* PdAgSnSb (No. 156): DFT-PBE density of states within about 0.2 eV of the Fermi level 0.418 states/eV per atom, mean Fermi velocity 8.196 10⁵ m/s